Simulation summary

| formula | symmetry | theory | remark | result |
|---|---|---|---|---|
| AgMoO2(AsO4) | Pbca | an independent-particle absorption spectrum (r2SCAN, shifted to HSE06's gap) | - | birefringence at 589 nm 0.194; refractive index at 589 nm 2.19; calculated height of the onset of absorption above the band gap 0.12 eV |
| CuAlO$_{2}$ | Fd-3m | DFT (r2SCAN) | - | magnetic moment 0.0 μB per atom |
| LiAgGa2S4 | I-4 | DFT (r2SCAN) | - | depth of absorption at 30.4 nm by TDDFT 53.9 nm; depth of absorption at 58.4 nm by TDDFT 19.1 nm; reflectance at 30.4 nm by TDDFT 0.17 %; reflectance at 58.4 nm by TDDFT 5.3 %; depth of absorption at 30.4 nm over that at 58.4 nm 2.8 |
| BaMnZnP2 | I-4m2 | DFT (r2SCAN) | - | formation energy -0.9 eV per atom |
| chalcopyrite AgAlS$_{2}$ | - | HSE06+D3 | - | magnetic moment 0.0 μB per atom |
| ZrRuBi | F-43m | DFT (r2SCAN) | - | magnetic moment 0.0 μB per atom |
| Ti$_{2}$O$_{3}$(CNO)$_{2}$ | Cm | r2SCAN+rVV10 | without LO-TO splitting | highest zone-center phonon 2252 cm⁻¹ |
| CuCdCl$_{3}$ | R-3c | r2SCAN+rVV10 | - | volume 22 Å³ per atom |